Q: What does AM05 give for a (10-11)-oriented trigonal SnGe$_2$ surface (#164) (d$_{slab}$ = 10.5 Å, hydrogen termination)?
A: The E$_{vac}$ − E$_F$ is 4.0 eV.

Q: What does DFT (PBEsol) give for a (10-10)-oriented trigonal Ti$_2$NbAl$_3$ surface (#164) (7.8 Å thick)?
A: The E$_{vac}$ − E$_F$ is 4.1 eV.

Task: estimate the optB88-vdW result for triclinic WSnTe$_2$Se$_2$ (#2).
Answer: atomic volume 30 Å3/atom

Task: estimate the MACE-MPA-0+D3(BJ) (machine-learned potential) result for a Cd substitutional on Ga (CdGa) in rhombohedral Sc$_2$InGaO$_6$ (#146) (1/4 substitution).
Answer: substitution energy E$_{sub}$ 3.2 eV

Q: What does DFT (PBEsol) give for the (010) surface of HfZrTiN3 (Imm2) (4.4 Å film)?
A: The E$_{vac}$ − E$_F$ is 2.7 eV.

Task: estimate the PBEsol+D3(BJ) result for a (110)-oriented zincblende aluminum phosphide surface (11.6 Å thick) (remark: doubtful: it includes the strain energy of another functional's geometry).
Answer: E$_{surf}$ 1.3 J/m²

Task: estimate the DFT (PBE) result for a neutral vacancy on the Al sublattice (VAl) in tetragonal In$_3$GaAl$_2$Sb$_6$ (#115) (24 atoms per supercell) (remark: doubtful).
Answer: cell spin magnetic moment 0.288 Bohr magnetons and highest spin moment of any atom 0.042 Bohr magnetons

Q: What does revPBE give for orthorhombic Mn$_2$RuPtP$_2$ (#31)?
A: The near-Fermi-level density of states (DOS, window half-width ≈ 0.4 eV) is 0.389 states/eV per atom, the spin polarization ratio near the Fermi energy is -22.28 % and the highest spin moment of any atom is 3.107 Bohr magnetons.

Task: estimate the r2SCAN meta-GGA result for a (010)-oriented orthorhombic Mo$_2$GeSi$_3$ surface (#38) (9.1 Å thick).
Answer: near-Fermi-level density of states (DOS, window half-width ≈ 0.2 eV) 0.407 states/eV per atom

Q: What does HSE06@PBE give for rhombohedral perovskite cesium germanium trichloride?
A: The calculated minimum direct band gap is 2.681 eV.

Q: What does PBE+D3(BJ) give for trigonal In$_2$AlN$_3$ (#156)?
A: The calculated max. energy gap near E$_F$ is 0.295 eV and the calculated E$_{gap}$ (HOMO-LUMO) is 0.295 eV.

Task: estimate the r²SCAN+D3(BJ)-ATM result for a (010)-oriented surface of orthorhombic hafnium silicate (HfSiO$_4$) (#65) (9.8 Å thick).
Answer: E$_{surf}$ 1.8 J/m²